Calculated properties

According to r²SCAN+rVV10, Cl-covered Au(111) at a coverage of 6.9 Cl atoms/nm², starting from the clean surface (lateral cell area of 0.87 nm²) (remark: a rebuilt layer, which a real surface needn't reach) has a back-bond scission count per cell of 8.
According to r²SCAN+rVV10, Si0.5Ge0.5(100)-p(2×2) buckled dimers + 6.5 F/nm² (adsorbed on the bare surface) (lateral cell area of 1.23 nm²) (remark: a rebuilt layer, which a real surface needn't reach; one random arrangement of the alloy) has a back-bond scission count per cell of 12.
According to r²SCAN+rVV10, Cl/Si(111), coverage 11.7 Cl nm⁻², adsorbed on the clean 2×2 adatom/rest-atom reconstruction (lateral cell area of 1.53 nm²) (remark: a rebuilt layer, which a real surface needn't reach) has a back-bond scission count per cell of 10.
At the r²SCAN+rVV10 level, H-terminated Ge(111) (one H per top Ge atom) with 0.8 H per nm² replaced by Cl (lateral cell area of 1.25 nm²) shows a back-bond scission count per cell of 0.